{"compound": "gaseous Sn(OAc)2", "method": "PBE0-D3(BJ)", "min. d(Sn-O) (central atom–ligand) [Å]": 2.180, "upper end of the range of central Sn to ligand O distances [Å]": 2.319, "IAO net atomic charge on the central tin atom [e]": 1.00, "Bader charge of the central Sn atom [e]": 1.40}
{"compound": "the gas-phase dissociative electron attachment e⁻ + ZnCl(OtBu) → Zn(OtBu)⁻ + Cl", "method": "ωB97M-V//ωB97X-D3(BJ)", "remark": "not checked against measurements", "thermodynamic threshold energy at 0 K [eV]": 2.81}
{"compound": "gaseous IrOCl4", "system": "name: tetrachlorooxoiridium", "method": "CCSD(T)//ωB97X-D3(BJ)", "remark": "not checked against measurements; lacks the spin-orbit correction", "first vertical ionization energy [eV]": 10.40}
{"compound": "corundum-type Ga2O3", "system": "Sn incorporated on the Ga sublattice (Sn_Ga), in the growth that favours it most, with chemical potentials relative to the elements of 0 eV for Sn and -0.93 eV for Ga", "method": "r²SCAN with HSE06 band edges", "remark": "not checked against measurements", "energy of formation for net charge +1 with the electron chemical potential at the VBM [eV]": -2.81, "formation energy for E_F in the middle of the band gap [eV]": -0.49}